1. CpH adsorbed on Al-terminated RuAl(100): rev-vdW-DF2 (remark: this method missed its lab check on binding energies) free energy of adsorption with harmonic vibrational contributions at 200 °C and 10 Pa -0.16 eV, free energy of adsorption with harmonic vibrational contributions at 300 °C and 10 Pa 0.12 eV, free energy of adsorption with harmonic vibrational contributions at 400 °C and 10 Pa 0.40 eV
2. N2O adsorbed on the Rh (111) facet: rev-vdW-DF2 (remark: this method missed its lab check on binding energies) free energy of adsorption with harmonic vibrational contributions at 200 °C and 10 Pa 0.57 eV, free energy of adsorption with harmonic vibrational contributions at 300 °C and 10 Pa 0.81 eV, free energy of adsorption with harmonic vibrational contributions at 400 °C and 10 Pa 1.05 eV
3. SiCl2 adsorbed on CoSi2(110) exposing both Co and Si atoms: rev-vdW-DF2 (remark: this method missed its lab check on binding energies) free energy of adsorption with harmonic vibrational contributions at 200 °C and 10 Pa -0.88 eV, free energy of adsorption with harmonic vibrational contributions at 300 °C and 10 Pa -0.62 eV, free energy of adsorption with harmonic vibrational contributions at 400 °C and 10 Pa -0.37 eV
4. AlCl3 adsorbed on the Ru (0001) facet: optB88-vdW//rev-vdW-DF2 (remark: the same calculation in rev-vdW-DF2 missed its lab check on binding energies; some starts fell apart, so it may be short-lived) free energy of adsorption with harmonic vibrational contributions at 200 °C and 10 Pa -1.06 eV, free energy of adsorption with harmonic vibrational contributions at 300 °C and 10 Pa -0.82 eV, free energy of adsorption with harmonic vibrational contributions at 400 °C and 10 Pa -0.58 eV
5. Ni(dmap)2 adsorbed on Ni(111), dmap: 1-dimethylamino-2-propoxide: rev-vdW-DF2 (remark: this method missed its lab check on binding energies) free energy of adsorption with harmonic vibrational contributions at 200 °C and 10 Pa -0.91 eV, free energy of adsorption with harmonic vibrational contributions at 300 °C and 10 Pa -0.63 eV, free energy of adsorption with harmonic vibrational contributions at 400 °C and 10 Pa -0.34 eV
6. IrO3 adsorbed on the Ir (211) facet: optB88-vdW//rev-vdW-DF2 (remark: the same calculation in rev-vdW-DF2 missed its lab check on binding energies) free energy of adsorption with harmonic vibrational contributions at 200 °C and 10 Pa -2.96 eV, free energy of adsorption with harmonic vibrational contributions at 300 °C and 10 Pa -2.67 eV, free energy of adsorption with harmonic vibrational contributions at 400 °C and 10 Pa -2.39 eV
7. Al(EtCp)Cl2 adsorbed on Al/Ni-terminated NiAl(110): optB88-vdW//rev-vdW-DF2 (remark: the same calculation in rev-vdW-DF2 missed its lab check on binding energies) free energy of adsorption with harmonic vibrational contributions at 200 °C and 10 Pa -0.52 eV, free energy of adsorption with harmonic vibrational contributions at 300 °C and 10 Pa -0.24 eV, free energy of adsorption with harmonic vibrational contributions at 400 °C and 10 Pa 0.02 eV
8. cyclo[C(CH2CH3)CH2CH2CH2CH]* on Ni-terminated δ-Ni2Si(100) (b < a < c setting): optB88-vdW//rev-vdW-DF2 (remark: the same calculation in rev-vdW-DF2 missed its lab check on binding energies) free energy of adsorption with harmonic vibrational contributions at 200 °C and 10 Pa -0.26 eV, free energy of adsorption with harmonic vibrational contributions at 300 °C and 10 Pa 0.03 eV, free energy of adsorption with harmonic vibrational contributions at 400 °C and 10 Pa 0.32 eV
9. Al(Me-amd)(CH3)2 adsorbed on Al/Ir-terminated IrAl(110), Me-amd: N,N'-dimethylacetamidinate: optB88-vdW//rev-vdW-DF2 (remark: the same calculation in rev-vdW-DF2 missed its lab check on binding energies) free energy of adsorption with harmonic vibrational contributions at 200 °C and 10 Pa -0.25 eV, free energy of adsorption with harmonic vibrational contributions at 300 °C and 10 Pa 0.10 eV, free energy of adsorption with harmonic vibrational contributions at 400 °C and 10 Pa 0.44 eV
10. HBr adsorbed on Al3Sc(111) exposing both Al and Sc atoms: rev-vdW-DF2 (remark: this method missed its lab check on binding energies; some starts fell apart, so it may be short-lived) free energy of adsorption with harmonic vibrational contributions at 200 °C and 10 Pa 0.59 eV, free energy of adsorption with harmonic vibrational contributions at 300 °C and 10 Pa 0.79 eV, free energy of adsorption with harmonic vibrational contributions at 400 °C and 10 Pa 0.99 eV
11. H2O* on tetragonal MoSi2(110) (Mo/Si termination): RPBE//rev-vdW-DF2 (remark: the same calculation in rev-vdW-DF2 missed its lab check on binding energies) free energy of adsorption with harmonic vibrational contributions at 200 °C and 10 Pa 0.77 eV, free energy of adsorption with harmonic vibrational contributions at 300 °C and 10 Pa 0.98 eV, free energy of adsorption with harmonic vibrational contributions at 400 °C and 10 Pa 1.19 eV
12. MoOI4 adsorbed on the (110) facet of Mo3Si with Si as the terminating layer: RPBE//rev-vdW-DF2 (remark: the same calculation in rev-vdW-DF2 missed its lab check on binding energies) free energy of adsorption with harmonic vibrational contributions at 200 °C and 10 Pa -0.69 eV, free energy of adsorption with harmonic vibrational contributions at 300 °C and 10 Pa -0.39 eV, free energy of adsorption with harmonic vibrational contributions at 400 °C and 10 Pa -0.09 eV